Calculated properties

crystal	space group	method	calculated excess of the least direct gap over the band gap by DD-RSH-CAM [eV]
BiAsO3	P2_1/c, no. 14	DD-RSH-CAM with spin-orbit coupling	0.35
2H-SiC	-	DD-RSH-CAM	1.86
KSrP	P4/nmm, no. 129	DD-RSH-CAM with spin-orbit coupling	0.15
Cs4Te3SeS2	P1	DD-RSH-CAM with spin-orbit coupling	0.04
Sc2O2Se	P-3m1, no. 164	DD-RSH-CAM with spin-orbit coupling	0.63
WMoTe2Se2	P-6m2, no. 187	DD-RSH-CAM with spin-orbit coupling	0.00
B6As	R-3m, no. 166	DD-RSH-CAM with spin-orbit coupling	0.17
CaMg(TeO3)2	P2_1/c, no. 14	DD-RSH-CAM with spin-orbit coupling	0.12
Mg3ZnO4	Pm-3m, no. 221	DD-RSH-CAM with spin-orbit coupling	0.83
CuAl3SiAs4Te	P1, no. 1	DD-RSH-CAM with spin-orbit coupling	0.52
MgBe2Se3	Cc, no. 9	DD-RSH-CAM with spin-orbit coupling	0.42
Li5NbO5	C2/m, no. 12	DD-RSH-CAM with spin-orbit coupling	0.18
ZnBe2Se3	R3m	DD-RSH-CAM with spin-orbit coupling	0.64
HgZn3BeSe5	P1, no. 1	DD-RSH-CAM with spin-orbit coupling	0.00
BeSeO4	I-4, no. 82	DD-RSH-CAM with spin-orbit coupling	0.39
TiO2	Fd-3m, no. 227	DD-RSH-CAM	0.00
ZnSiSb2	I-42d, no. 122	DD-RSH-CAM with spin-orbit coupling	0.29
RaTiO3	P4mm, no. 99	DD-RSH-CAM with spin-orbit coupling	0.41
NaCuSiS3	Cc	DD-RSH-CAM with spin-orbit coupling	0.02
AgMgBeAlTe4	I-4	DD-RSH-CAM with spin-orbit coupling	0.00
AlRhO3	P6_3/mmc, no. 194	DD-RSH-CAM with spin-orbit coupling	0.11
TaO2Br	P4/mmm	DD-RSH-CAM with spin-orbit coupling	0.00
SrThAsP	F-43m, no. 216	DD-RSH-CAM with spin-orbit coupling	0.00
In4SeS3	Pm, no. 6	DD-RSH-CAM with spin-orbit coupling	0.59